GGA-PBEsol gives 2H-SiC [#186] (started as wurtzite) (remark: doubtful: it includes the strain energy of another functional's geometry) an energy per atom referenced to the R3m structure of 2.93 meV/atom.